{"compound": "InSe", "system": "2D slab, +1.5% biaxial strain in its plane", "method": "PW91", "ionization potential [eV]": 5.9}
{"compound": "BiVBr6", "system": "2D slab, +3% uniaxial strain along a shortest lattice vector", "method": "PBE", "ionization potential [eV]": 5.8}
{"compound": "CoI2", "system": "2D slab, on the lattice of FeI2", "method": "r2SCAN", "remark": "doubtful", "ionization potential [eV]": 6.0}
{"compound": "Hf4TiSe10", "system": "sheet, +2% biaxial strain in its plane", "method": "PBEsol", "ionization potential [eV]": 5.5}